First-principles data

a-Si3N4 with 4.3 F/nm² and 4.3 NH/nm², surface N atom (bonded to 2 H and 2 Si; donating an H bond to Br; 0.8 Å below the adsorbate-free surface's top heavy atom) beside reacted HBr (split into Br (with no bond to the surface) and H (on N)), adsorbed at a surface density of 0.86 × 10¹⁴ per cm² by HSE06 ΔSCF on r²SCAN+rVV10 geometries (remark: its lab check passed, but had no case like this; one small patch, and a learned potential made the glass; the surface is metastable, as it has a lower form; other products may be lower) => BE(N 1s) relative to E_vac of the surface prior to adsorption (single-line experimental calibration) 404.63 eV, E_B(N 1s) − E_B(substrate N 1s) 1.72 eV
amorphous HfO2 with a surface fluorine density of 6.7 nm⁻², N atom (bonded to 2 C and Hf, and to Hf of the surface; one of 2 alike) of intact adsorbed Hf(NMe2)4, adsorbed at a surface density of 0.84 × 10¹⁴ per cm² by r²SCAN ΔSCF on r²SCAN+rVV10 geometries (remark: its lab check passed, but had no case like this; one small patch, and a learned potential made the glass; the surface is metastable, as it has a lower form) => BE(N 1s) relative to E_vac of the surface prior to adsorption (single-line experimental calibration) 404.10 eV